crystal; case; method; remark; energy of the transition state relative to the neutral dangling bond alone, H2 in the gas and a hole at the valence edge of Si0.5Ge0.5 [eV]; energy of the final state relative to the neutral dangling bond alone, H2 in the gas and a hole at the valence edge of Si0.5Ge0.5 [eV]
SiO2 on Si0.5Ge0.5(001) strained to the silicon lattice; Si dangling bond (backed by two Si and one Ge, a centre of the Pb family) near the interface, 0.9 Å into the Si0.5Ge0.5 from interface 1, total charge +1, reaction: Si-H + H on an anion → bare Si + H2; HISS; "one path at one site in one model; the same calculation in HSE06 missed its lab check"; 0.53; 0.35